Simulation summary

- a-SiO2 surface with an areal OH density of 4.1 × 10¹⁴ cm⁻², reaction O-H* + O-Al(OMe)2* → (O)2Al(OMe)* + MeOH (later ligand exchange; following O-H* + Al(OMe)3 → O-Al(OMe)2* + MeOH; the grafted Al is bonded to one O and one OH of the surface), 1.45 nm² cell: HSE06-D3(BJ)//r2SCAN+rVV10 (remark: r2SCAN+rVV10 missed its lab check on barriers; one patch of a glass that a learned potential made) energy barrier 0.14 eV, back-reaction barrier from the surface-bound products 0.26 eV, overall barrier E_b (biggest climb from any state to a downstream state, up to and including desorption) 1.70 eV
- aqueous oxidation of the Si-Si bond of SiF3-SiH2PH2 (a cluster model of phosphorus-doped silicon) by H2O2, 3 further explicit waters, etchant at 1 mol/L, multistep oxidation: PBE0-D3(BJ)/SMD//B3LYP-D4 (remark: this method missed its lab check; the change with temperature is unreliable) log10(k_Eyring/s⁻¹) per bond at 80 °C with 1 mol/L etchant 5.0
- amorphous In-Ga-Zn-O (In:Ga:Zn = 3:2:1), In atom (bonded to 6 O; 3.71 Å from the defect) at an O vacancy holding one H (charge -1; as H on metal; the missing O was bonded to 2 In and 2 Ga; nearest metals Ga at 1.6 Å, Ga at 1.7 Å, In at 2.5 Å, In at 2.9 Å and In at 3.5 Å): r2SCAN meta-GGA (remark: not checked against measurements; a learned potential made the glass; metals trap two of the electrons, and in HSE06 such forms are almost never as stable as charge +1; includes a lasting rearrangement of the glass; without the cell's charged background, about 0.2 eV higher per unit of positive charge; with the core hole its sign may differ) initial-state In 1s core-level binding energy shift relative to the In average in the defect-free film 0.46 eV, initial-state indium 1s core-electron binding energy minus that of the same atom without the defect 0.06 eV
- (-111) surface of monoclinic HfO2, hydroxylated with 2.3 terminal and 2.3 bridging OH per nm², reaction O-H* + SiH(NMe2)3 → O-SiH(NMe2)2* + HNMe2 (first ligand exchange), 1.31 nm² cell: rev-vdW-DF2//r2SCAN+rVV10 (remark: not checked against measurements; other bonds change too; the by-product is still bonded) net energy change for adsorption plus surface reaction, starting from separated reactants and excluding product desorption -0.76 eV